Calculated properties

ilmenite NiTiO₃ in No. 148, (0001) facet, 9.2 Å thin film
functional: PBEsol+U
remark: doubtful: it includes the strain energy of another functional's geometry
E_surf: 1.43 J/m2

monoclinic SnGeTe₂ in No. 8, (010) facet, 8.6 Å thin film
functional: SevenNet-l3i5 (machine-learned potential)
E_surf: 0.22 J/m2

tetragonal Mg₂PdZn in No. 123, (110) facet, 4.5 Å thin film
functional: PET-OMAD-S (machine-learned potential)
E_surf: 0.99 J/m2

orthorhombic Ga in No. 64, (010) facet, 11.6 Å thin film
functional: CHGNet 0.3.0 (machine-learned potential)
E_surf: 0.21 J/m2
experiment: Ga (Cmce): mean surface energy = 0.77 J/m² (293 K)

hcp Hf in No. 194, (101̄0) facet, 5.5 Å thin film
functional: DFT-PBEsol
E_surf: 2.06 J/m2

cubic Li₂AgSn in No. 216, (110) facet, 4.7 Å thin film
functional: DFT-PBE
E_surf: 0.63 J/m2

hexagonal NbMoN₂ in No. 187, (112̄0) facet, 8.8 Å thin film
functional: PET-MAD-S 1.6 (machine-learned potential)
E_surf: 1.79 J/m2

L12 Ni₃Fe in No. 221, (111) facet, 4.0 Å thin film
functional: DFT-PBEsol
E_surf: 2.34 J/m2

Ba2Te3 in I41md, (110) surface, 4.7 Å film
functional: rSCAN
remark: doubtful: it includes the strain energy of another functional's geometry
E_surf: 0.28 J/m2

chalcopyrite CdGeAs₂, (110) facet, 6.3 Å thin film
functional: SevenNet-l3i5 (machine-learned potential)
E_surf: 0.47 J/m2

orthorhombic Pb₂SnSe₃ in No. 71, (100) facet, 10.7 Å thin film
functional: r2SCAN+rVV10
remark: doubtful: it includes the strain energy of another functional's geometry
E_surf: 0.60 J/m2

trigonal Mg₃SSeTe in No. 156, (112̄0) facet, 6.4 Å thin film
functional: DFT-PBE
E_surf: 0.39 J/m2